Calculated properties

crystal & space group & case & theory & remark & formation enthalpy [eV/atom] & measured \\
\hline
Cd2STe & P3m1 & - & r²SCAN & - & -0.63 & - \\
MgCdZn2O4 & R3m & - & GGA-PBE & - & -1.60 & - \\
RbKMnF4 & I4mm & - & LDA & doubtful: it includes the strain energy of another functional's geometry & -2.75 & - \\
AuSe3 & P4/mmm & - & PET-OMat-S (machine-learned potential) & doubtful: it includes the strain energy of another functional's geometry & 0.11 & - \\
BaCr2Si2O8 & P-3m1 & - & PBE+U & - & -2.76 & - \\
Al2PAs & Cm & - & LAK & doubtful: it includes the strain energy of another functional's geometry & -0.66 & - \\
HfVN2 & P-6m2 & - & GGA-PBE & doubtful: it includes the strain energy of another functional's geometry & -1.16 & - \\
TiW2NbO8 & Cmm2 & - & WC & doubtful: it includes the strain energy of another functional's geometry & -2.38 & - \\
GeSi3C3Sn & R3m & - & GGA-PBE & doubtful: it includes the strain energy of another functional's geometry & 0.00 & - \\
Sc2AlBiO6 & R3 & 38% unlike-species pairs, R3 ordering & GGA-PBE & doubtful: it includes the strain energy of another functional's geometry & -2.71 & - \\
KZn2Al2 & I4/mmm & - & PBE+D3(BJ) & - & 0.15 & - \\
CuAlC2O6 & R-3 & - & WC & - & -1.68 & - \\
In4S3Se3 & P2/m & - & SevenNet-0+D3(BJ) (machine-learned potential) & - & -0.59 & - \\
Zr3TiSi4 & Pm & - & r²SCAN & doubtful: it includes the strain energy of another functional's geometry & -0.92 & - \\
Co2B & I4/mcm & - & PET-OMat-S (machine-learned potential) & - & -0.26 & - \\
Sn3S2Se4 & P-3m1 & P-3m1 order with 33% unlike pairs & PBE+D3(BJ) & - & -0.41 & - \\
Nb3ReS4Se4 & P3m1 & - & LDA & doubtful: it includes the strain energy of another functional's geometry & -0.89 & - \\
GaAlBAs3 & P3m1 & - & LDA & doubtful: it includes the strain energy of another functional's geometry & -0.06 & - \\
GaAlAs2 & Cm & - & r²SCAN & - & -0.53 & - \\
AlGaN2 & R-3m & - & PET-OMAD-S+D3(BJ) (machine-learned potential) & - & -0.89 & - \\
FeMn2Ni & P4/mmm & - & r²SCAN & - & 0.45 & - \\
Ag4Br3Cl & Pm-3m & - & r²SCAN & - & -0.56 & - \\
Pt4SiGe3 & Pm & - & GGA-PBE & - & -0.51 & - \\
InGa2As2Bi & P3m1 & - & WC & - & -0.08 & - \\
Au3CuIn4 & P2/m & - & PET-MAD-S 1.6 (machine-learned potential) & doubtful: it relaxed to a cell whose proportions differ from the given one's by over 8% & -0.20 & - \\
CoO & R-3m & - & GGA-PBEsol & - & -0.67 & CoO (cubic, Fm-3m): formation enthalpy -237.9 kJ/mol (298.15 K) \\
Ca3Ag3PBi2 & P-6 & - & LDA & - & -0.70 & - \\
PbZnS2 & R3m & - & LDA & - & -0.55 & - \\
W2MoO9 & Cmmm & - & revTPSS & doubtful: it includes the strain energy of another functional's geometry & -1.87 & - \\
YMn2NbO6 & P2_1/c & - & PBE+U & - & -2.85 & - \\
CoFe & P2_1/m & - & LDA & doubtful: it includes the strain energy of another functional's geometry & 0.08 & - \\
Mg5Cd3S8 & P-4 & - & GGA-PBEsol & - & -1.12 & - \\